Simulation summary

NiAgZn6 (space group P4/mmm)
functional: r2SCAN meta-GGA
mean Bader charge (Ni): -0.30 e
mean Bader charge (Ag): -0.36 e
mean Bader charge (Zn): 0.11 e